{"formula": "TiRe(100) (Pm3̄m)/K₂PdCl₄(001) (P4/mmm) interface", "xc": "r2SCAN+rVV10 with HSE06 band edges", "remark": "this method failed a lab check: a barrier's change between two metals on one substrate", "n-SBH [eV]": 0.34, "p-SBH [eV]": 2.71}
{"formula": "Si(100) with a Co₂Si overlayer, with segregated Bi", "xc": "r2SCAN with HSE06 band edges", "remark": "this method failed its lab check", "n-SBH [eV]": 0.46, "p-SBH [eV]": 0.66}
{"formula": "ScGe₂(001) (Cmcm) deposited on K₂PdCl₄(111) (P4/mmm)", "xc": "r2SCAN+rVV10", "shortest interfacial contact distance [Å]": 2.35, "interfacial dipole shift [eV]": -1.79}
{"formula": "CoPt(001) (P4/mmm) deposited on HfZrO₄(001) (P1̄) [baddeleyite (001)]", "xc": "r2SCAN+rVV10", "shortest interfacial contact distance [Å]": 2.01, "interfacial dipole shift [eV]": 0.46}
{"formula": "YbPd(110) (Pm3̄m) deposited on Cu₃TaSe₄(110) (P4̄3m)", "xc": "r2SCAN+rVV10", "shortest interfacial contact distance [Å]": 2.57, "interfacial dipole shift [eV]": -0.32}
{"formula": "PbF₂(110) (Fm3̄m) on top of SnSe(010) (Cmcm)", "xc": "r2SCAN+rVV10 with HSE06 band edges", "VBO (film relative to the substrate) [eV]": -2.89}
{"formula": "InBi(001) (P4/nmm) deposited on TaN(112̄0) (P6̄m2)", "xc": "r2SCAN+rVV10", "separation work [J/m^2]": 1.95, "shortest interfacial contact distance [Å]": 2.44, "contact potential across the interface [eV]": -0.24}
{"formula": "F-43m CdS(110) on I-42d CuInSe2(110)", "xc": "DFT-HSE06", "remark": "this method missed its lab check", "CBO (film relative to the substrate) [eV]": 0.15, "experiment": "the interface of CdS with CuInSe2: conduction band offset 0.31 eV (in size, (001) face, CdS on decapped CuInSe2(001), photoemission)"}